Calculated properties

GeCH6 (Cmc21, #36) | r²SCAN+D4 | volume per atom 11.6 Å^3/atom
PaF5 (I422) | r²SCAN+rVV10 | density 8.11 g/cc | formation energy with respect to competing phases 83 meV atom⁻¹ | crystal binding energy relative to isolated atoms 5.79 eV atom⁻¹; vs measured: PaF5 (tetragonal, I-42d): density 6.28 g/cm³